Computed values

[HSE06 on r2SCAN geometries] amorphous InGaZnO4, In atom (bonded to 5 O and 1 H; to 6 O without the defect; 1.98 Å from the defect) at an O vacancy holding one H (charge +1; as H on metal; the missing O was bonded to 3 In and 1 Ga; nearest metals In at 2.2 Å, Ga at 2.3 Å, In at 2.3 Å, In at 2.7 Å and Ga at 3.6 Å) (remark: such values missed their lab check, which had only other elements; a learned potential made the glass): ¹¹⁵In NMR quadrupolar coupling parameter C_Q = 203 MHz